First-principles data

Within LDA, CoRuPt2Ni4Si8 in Cm (remark: doubtful: it includes the strain energy of another functional's geometry) is found to have an enthalpy of mixing ΔH_mix from the Pm end members CoPtNi2Si4 and RuPtNi2Si4 of 12.23 meV per atom.